DFT results

* cubic C (space group Fd3̄m), complex of an Al substitutional and a N substitutional, charge -1, spin 1/2, about Cs symmetry, nucleus: C with 4 C at 1.53 to 1.54 Å, 3.73 Å from the atom with the most spin, mean of 2 alike: r²SCAN on HSE06 geometries (remark: in a test radical the isotropic part was over 25% off the all-electron value) isotropic HFCC for ¹³C 15.6 MHz, b(¹³C) (where A∥ = a + 2b) 1.22 MHz
* 4H-SiC (space group P63mc), Be on C's site, 4H polytype, charge +1, spin 3/2, on the quasi-cubic site of C, about C3v symmetry, nucleus: C with 4 Si at 1.87 to 1.89 Å, 3.17 Å from the atom with the most spin, mean of 3 alike: r²SCAN on HSE06 geometries (remark: this charge is never the stable one; in a test radical the isotropic part was over 25% off the all-electron value) isotropic HFCC for ¹³C 6.32 MHz, b(¹³C) (where A∥ = a + 2b) 2.01 MHz